Computed values

At the r2SCAN+rVV10 level, an In atom (in C2H6In; bonded to 2 C, and to 2 O of the surface) of the adsorbed product of the step InMe3 → InMe2* + Me* on clean wz-ZnO(10-10) surface (surface coverage 0.75 nm⁻²) (remark: the product may have lower forms) shows a bond length In-C of 2.16 Å, a shortest bond length In-O (to the surface) of 2.21 Å, a longest bond length In-O (to the surface) of 2.27 Å and a height above the adsorbate-free surface's top heavy atom of 1.7 Å.